Simulation summary

Calculations on Ge2HfNi3 [P63/mmc] with r2SCAN meta-GGA yield a lattice parameter a of 4.043 Å and a cell parameter along the c axis of 11.29 Å.
With r2SCAN+rVV10, we obtain for Cr2Ga2S5Se [Cm] a net magnetization of 0.60 μB per atom.